Calculated properties

[TASK on r²SCAN geometries] hexagonal InN (P63mc) in which S substitutes for 2.78% of the N (dopant concentration 8.9×10²⁰ cm⁻³), periodic charge-neutral doping, pristine r2SCAN lattice constants, SOC not included (remark: not checked against measurements): Fermi energy above the conduction band edge for jellium doping of the pure host to the same electron density = 1.546 eV
[r2SCAN meta-GGA] amorphous In-Zn oxide (In:Zn = 2:1), O atom (bonded to 4 In; to 3 In without the defect; 3.92 Å from the defect) at an O vacancy (charge 0; the missing O was bonded to 3 In and 1 Zn; nearest metals Zn at 1.8 Å, In at 1.8 Å, In at 2.5 Å, In at 2.7 Å and Zn at 3.8 Å) (remark: such values missed their lab check; a learned potential made the glass): nuclear quadrupole coupling constant C_Q of ¹⁷O = 2.20 MHz, electric field gradient asymmetry parameter = 0.28
[HSE06 (relaxed in HSE06)] V_O in amorphous In-Ga-Zn-O (In:Ga:Zn = 10:1:1 at. ratio), model 1 (177 atoms/cell) (remark: a learned potential made the glass; not checked against measurements; the RPA puts such levels lower in energy): energy of the conduction band minimum relative to the (+2/0) transition level, between each charge state's most favourable site = -0.67 eV
[HISS] F_O in amorphous In-Ga-Zn-O (In:Ga:Zn = 5:1:3), averaged across sites (remark: a learned potential made the glass; not checked against measurements; a lower hop is often missed; one hop doesn't show how mobile it is): minimum single-hop activation energy for F migration, q = +1 = 1.60 eV
[RPBE//rev-vdW-DF2] CH₃O adsorbed on Rh(211) precovered with 1.7 hfac per nm², 1.78 nm² cell, hfac: hexafluoroacetylacetonate (remark: the same calculation in rev-vdW-DF2 missed its lab check on clean surfaces; the layer has a lower arrangement that the search missed; the search may have missed a lower arrangement of the layer; the clean surface's cell may differ in width): adsorption energy penalty vs. the clean surface (positive = weaker binding) = -0.04 eV
[r²SCAN ΔSCF on r²SCAN+rVV10 geometries] Si₀.₅Ge₀.₅(100) passivated with OH on the Si end and H on the Ge end of every dimer, switching sides from one dimer to the next in the row, N atom (in C8H26N4Sn; bonded to 2 C and Sn; accepting an H bond from O) of reacted Sn(NMe2)4 (turned into C8H26N4Sn (with H2 from the slab, on Ge)), adsorbed at an areal density of 0.82/nm² (remark: not checked against measurements; one random arrangement of the alloy; other products may be lower): N 1s CLS w.r.t. N coordinated to 2 C and 1 Sn in a free Sn(NMe2)4 molecule = -0.46 eV, N 1s XPS binding energy shift due to initial-state effects, relative to N attached to 2 C and Sn in tetrakis(dimethylamino)tin (TDMASn) vapor = 0.94 eV, final-state (screening) part of the N 1s shift relative to N bonded to 2 C and Sn in gaseous Sn(NMe2)4 = -1.40 eV
[PBE0-D3(BJ)/SMD//B3LYP-D4 with no outer waters] aqueous conversion of [Sr(H3SiO4)(OH)(H2O)6] (distorted dodecahedral, singlet, ligand bound by 1 OH, protonated at O ×2 and coordinated O) to [Sr(H3SiO4)(OH)(H2O)5] (pentagonal bipyramidal, singlet, ligand bound by 1 O, protonated at O ×3), balanced by liquid water; ligand, in any protonation state: silicate (remark: not checked against measurements): ΔG⦵ at 25 °C = -4.8 kJ/mol
[r²SCAN+rVV10] amorphous InGaZnO4 with 6.9 OH per nm², band of the O-H stretch of weakly hydrogen-bonded OH bonded to Ga (one mode per cell) at the reacting site before the step O-H* + Si(OEt)4 → O-Si(OEt)3* + EtOH, 1.2 nm² cell (remark: such values missed their lab check in r2SCAN+rVV10; one small patch, and a learned potential made the glass): wave number (harmonic) = 3688 cm-1, harmonic frequency with H replaced by D = 2685 cm-1